First-principles data

Au2 Ca1 Ge1 S2 Se2 (space group C2, monoclinic) by r2SCAN+rVV10 shifted to the HSE06 gap -> refractive index n<sub>b</sub> at 589 nm 2.76, principal refractive index at 589 nm (axis close to the bc-plane normal) 2.85, refractive index at 589 nm at 8° to the c axis 2.94
O5 Sr1 Ti2 (space group Cmcm, orthorhombic) by HSE06 -> calculated band gap 3.92 eV
C<sub>18</sub>H<sub>14</sub>F<sub>4</sub>I<sub>2</sub>N<sub>2</sub>S<sub>2</sub> (space group P-1, triclinic) by r2SCAN+rVV10 -> elastic tensor component C<sub>45</sub> 2.0 GPa, elastic tensor component C<sub>46</sub> -0.5 GPa, elastic tensor component C<sub>56</sub> -0.4 GPa
Bi1 Te5 Y5 (space group C2/m, monoclinic) by r2SCAN+rVV10 -> ⟨V<sub>Bader</sub>⟩(Y) 16.9 Å^3, ⟨V<sub>Bader</sub>⟩(Bi) 43.1 Å^3, ⟨V<sub>Bader</sub>⟩(Te) 44.1 Å^3
Ir1 Pt4 Sc5 (space group P4/mmm, tetragonal) by r2SCAN -> worst-axis ρ<sub>0λ</sub> 12.3 ×10⁻¹⁶ Ω m², spin polarisation of the current 7 %
WO(AsO4) (space group C2/c) by r2SCAN+U -> m*<sub>DOS</sub> (electrons) 1.6 mₑ, effective DOS N<sub>c</sub> (T = 300 K) 4.9e+19 per cm³, separation between the lowest conduction band and the next one of the same spin 0.15 eV, hole mass 5.5 mₑ, hole density-of-states effective mass 11 mₑ, effective density of states in the valence band at room temperature 9.3e+20 per cm³
monoclinic NaN<sub>3</sub> by r2SCAN -> distance between nearest nitrogen atoms 1.17 Å, shortest Na–N bond length 2.45 Å
Fe2 Hf1 Ta1 (space group Fm-3m, cubic) by r2SCAN -> elastic tensor component C<sub>11</sub> 326 GPa, elastic tensor component C<sub>12</sub> 114 GPa, elastic tensor component C<sub>44</sub> 58.6 GPa